Computed values

## P [Cmce], black-phosphorus-type structure, axes a < c < b, in tension along [001], other stresses relaxed
r2SCAN+rVV10 results
shortest P-P distance (among the unstrained crystal's neighbours, at the highest stress): 2.19 Å
longest P-P distance (among the unstrained crystal's neighbours, at the highest stress): 2.35 Å